First-principles data

ZrO2 (polar orthorhombic, No. 29) doped with Ca and Mo on 3.12% and 3.12% of the cation sites respectively, zero pressure, single Zr30CaMoO64 SQS realization, lowest switching path found with all atoms free to move independently, 32 f.u.; r²SCAN+rVV10 (remark: not checked against measurements); polarization switching barrier: 18.5 meV per formula unit
polar orthorhombic (Pca21) Hf0.5Zr0.5O2 with Dy on 6.25% of the cation sites and compensating vacancies on 1.56% of the O sites, stress-free, one quasi-random Hf15Zr15Dy2O63 cell, lowest unconstrained path found for polarization reversal in 32 formula units; DFT-r2SCAN (remark: not checked against measurements); polarization switching barrier: 41.7 meV per formula unit
Al0.75Sc0.25N (wurtzite), Ga content 8.33% of cation sites, (0001)-oriented film at -1% biaxial strain, single Al32Sc12Ga4N48 special quasirandom structure, lowest unconstrained polarization-switching path found for 48 formula units; DFT (LDA) (remark: not checked against measurements); polarization switching barrier: 86.4 meV per formula unit
wurtzite Ga0.75Sc0.25N with B on 16.7% of the cation sites, stress-free, one quasi-random Ga28Sc12B8N48 cell, lowest unconstrained path found for polarization reversal in 48 formula units; r²SCAN+rVV10 (remark: not checked against measurements); polarization switching barrier: 36.1 meV per formula unit
Gd-doped polar orthorhombic Hf0.5Zr0.5O2 (Pca2₁) with Gd on 6.25% of cation sites and charge-compensating vacancies on 1.56% of O sites, (111) epitaxial film, biaxial strain of +3%, alloy modelled by one Hf15Zr15Gd2O63 SQS, spatially uniform switching via a tetragonal structure; DFT-PBEsol (remark: not checked against measurements); polarization switching barrier: 16.0 meV per formula unit; reaction energy of polarization switching, E_final − E_initial, without dopant rearrangement: 9.9 meV per formula unit; switched charge density along c divided by two (Ps): 37.9 μC/cm²
Al-doped polar orthorhombic HfO2 (Pca2₁) with Al on 6.25% of cation sites and charge-compensating vacancies on 1.56% of O sites, (001)-oriented film at +1% biaxial strain, single Hf30Al2O63 special quasirandom structure, lowest unconstrained polarization-switching path found for 32 formula units; DFT-PBEsol (remark: not checked against measurements); polarization switching barrier: 36.7 meV per formula unit
Al0.67Sc0.33N (wurtzite), La content 12.5% of cation sites, 0 GPa, one Al26Sc16La6N48 quasirandom supercell, spatially uniform +P to −P switching through P6_3/mmc; DFT-PBEsol (remark: not checked against measurements); polarization switching barrier: 103.5 meV per formula unit; reaction energy of polarization switching, E_final − E_initial, without dopant rearrangement: 18.8 meV per formula unit; switched charge density along c divided by two (Ps): 99.0 μC/cm²
Hf0.5Zr0.5O2 (polar orthorhombic, No. 29) doped with Al and Ta on 3.12% and 3.12% of the cation sites respectively, zero pressure, single Hf15Zr15AlTaO64 SQS realization, lowest switching path found with all atoms free to move independently, 32 f.u.; DFT-r2SCAN (remark: not checked against measurements); polarization switching barrier: 39.6 meV per formula unit
polar orthorhombic (Pca21) HfO2 with Al on 6.25% of the cation sites, Ti on 3.12% of the cation sites and compensating vacancies on 1.56% of the O sites, stress-free, one quasi-random Hf29Al2TiO63 cell, uniform polarization reversal with oxygen crossing the cation planes, through Pbcm; HSE06 on r²SCAN+rVV10 geometries (remark: not checked against measurements); polarization switching barrier: 180.1 meV per formula unit
Al0.67Sc0.33N (wurtzite), B content 16.7% of cation sites, (0001)-oriented film at -2% biaxial strain, single Al24Sc16B8N48 special quasirandom structure, lowest unconstrained polarization-switching path found for 48 formula units; DFT-r2SCAN (remark: not checked against measurements); polarization switching barrier: 56.3 meV per formula unit
Sc-doped polar orthorhombic Hf0.5Zr0.5O2 (Pca2₁) with Sc on 6.25% of cation sites and charge-compensating vacancies on 1.56% of O sites, (111) epitaxial film, biaxial strain of +3%, alloy modelled by one Hf15Zr15Sc2O63 SQS, spatially uniform switching via a tetragonal structure; DFT-PBEsol (remark: not checked against measurements; the band's highest image may be no saddle); polarization switching barrier: 20.5 meV per formula unit
polar orthorhombic (Pca21) HfO2 with Si on 6.25% of the cation sites, with the dopants filling adjacent cation planes in turn, normal to the polar phase's b axis, stress-free, Hf30Si2O64 cell, uniform polarization reversal through the tetragonal structure; HSE06 on r²SCAN+rVV10 geometries (remark: not checked against measurements; the path passes a structure below both polar states); polarization switching barrier: 0.1 meV per formula unit
polar orthorhombic (Pca21) ZrO2 with Sc on 6.25% of the cation sites and compensating vacancies on 1.56% of the O sites, (111) film at +1% biaxial strain, one quasi-random Zr30Sc2O63 cell, lowest unconstrained path found for polarization reversal in 32 formula units; DFT-r2SCAN (remark: not checked against measurements); polarization switching barrier: 26.6 meV per formula unit
Sc-doped polar orthorhombic HfO2 (Pca2₁) with Sc on 6.25% of cation sites and charge-compensating vacancies on 1.56% of O sites, (001) epitaxial film, biaxial strain of -3%, alloy modelled by one Hf30Sc2O63 SQS, spatially uniform switching via a tetragonal structure; DFT-r2SCAN (remark: not checked against measurements); polarization switching barrier: 69.2 meV per formula unit; reaction energy of polarization switching, E_final − E_initial, without dopant rearrangement: 7.0 meV per formula unit; switched charge density along c divided by two (Ps): 57.7 μC/cm²
polar orthorhombic (Pca21) Hf0.5Zr0.5O2, (111) film at +3% biaxial strain, one quasi-random Hf16Zr16O64 cell, uniform polarization reversal with oxygen crossing the cation planes, through Pbcm; HSE06 on r²SCAN+rVV10 geometries (remark: not checked against measurements); polarization switching barrier: 207.8 meV per formula unit
wurtzite GaN with Sc on 16.7% of the cation sites, with the dopants filling whole columns along c, stress-free, Ga40Sc8N48 cell, uniform polarization reversal through the layered hexagonal structure; r²SCAN+rVV10 (remark: not checked against measurements); polarization switching barrier: 344.0 meV per formula unit; reaction energy of polarization switching, E_final − E_initial, without dopant rearrangement: -0.1 meV per formula unit
polar o-phase ZrO2 with Si replacing 6.25% of the cations plane by plane, in adjacent cation planes normal to its b axis, free of stress, Zr30Si2O64 per cell, easiest unconstrained route found for 180° polarization switching in 32 formula units; HSE06 on r²SCAN+rVV10 geometries (remark: not checked against measurements); polarization switching barrier: 53.8 meV per formula unit
ZrO2 (polar orthorhombic, No. 29) doped with La and Ta on 6.25% and 6.25% of the cation sites respectively, 0 GPa, one Zr28La2Ta2O64 quasirandom supercell, spatially uniform +P to −P switching, tetragonal pathway; HSE06 on r²SCAN+rVV10 geometries (remark: not checked against measurements; probably an upper bound); polarization switching barrier: 29.6 meV per formula unit
polar orthorhombic (Pca21) Hf0.5Zr0.5O2 with Ce on 6.25% of the cation sites, (001) film at +1% biaxial strain, one quasi-random Hf15Zr15Ce2O64 cell, uniform polarization reversal with the polar and spacer layers swapping roles; DFT-PBEsol (remark: not checked against measurements; the band's highest image may be no saddle); polarization switching barrier: 50.8 meV per formula unit
La-doped polar orthorhombic Hf0.5Zr0.5O2 (Pca2₁) with La on 6.25% of cation sites and charge-compensating vacancies on 1.56% of O sites, (001) epitaxial film, biaxial strain of -2%, alloy modelled by one Hf15Zr15La2O63 SQS, spatially uniform switching where the spacer layers turn polar and the polar layers turn into spacers; DFT-r2SCAN (remark: not checked against measurements); polarization switching barrier: 61.6 meV per formula unit; reaction energy of polarization switching, E_final − E_initial, without dopant rearrangement: 40.1 meV per formula unit; switched charge density along c divided by two (Ps): 53.1 μC/cm²
polar orthorhombic (Pca21) Hf0.5Zr0.5O2 with N on 3.12% of the anion sites and compensating vacancies on 1.56% of the O sites, 0 GPa, one Hf16Zr16O61N2 quasirandom supercell, spatially uniform +P to −P switching, tetragonal pathway; DFT (LDA) (remark: not checked against measurements); polarization switching barrier: 42.8 meV per formula unit; reaction energy of polarization switching, E_final − E_initial, without dopant rearrangement: 12.4 meV per formula unit; switched charge density along c divided by two (Ps): 51.9 μC/cm²
HfO2:Ti (Pca2₁, Ti on 6.25% of cation sites), ε = -1% (biaxial), (001) film, Hf30Ti2O64 SQS supercell, uniform P reversal, oxygen moving across the cation planes via a Pbcm structure; DFT-PBEsol (remark: not checked against measurements); polarization switching barrier: 148.4 meV per formula unit; reaction energy of polarization switching, E_final − E_initial, without dopant rearrangement: 0.1 meV per formula unit; switched charge density along c divided by two (Ps): 67.1 μC/cm²
wurtzite-structure Al0.75Sc0.25N containing 4.17 at.% calcium and 4.17 at.% zirconium relative to total cations, 0 GPa, one Al32Sc12Zr2Ca2N48 quasirandom supercell, spatially uniform +P to −P switching through P6_3/mmc; DFT-r2SCAN (remark: not checked against measurements); polarization switching barrier: 111.7 meV per formula unit; reaction energy of polarization switching, E_final − E_initial, without dopant rearrangement: 18.8 meV per formula unit; switched charge density along c divided by two (Ps): 110.2 μC/cm²
Sr-doped polar orthorhombic ZrO2 (Pca2₁) with Sr on 3.12% of cation sites and charge-compensating vacancies on 1.56% of O sites, (111)-oriented film at +1% biaxial strain, single Zr31SrO63 special quasirandom structure, lowest unconstrained polarization-switching path found for 32 formula units; HSE06 on r²SCAN+rVV10 geometries (remark: not checked against measurements); polarization switching barrier: 22.0 meV per formula unit